DFT results

Formula; Symmetry; Method; Result
NaCaCeCl₆; P3̄1c, #163; HSE06; calculated minimum direct band gap 4.85 eV
Cs₂SiTe₂Se; C2/m, #12; r²SCAN+rVV10; "calculated minimum direct band gap 2.03 eV; calculated band gap with SOC 1.93 eV"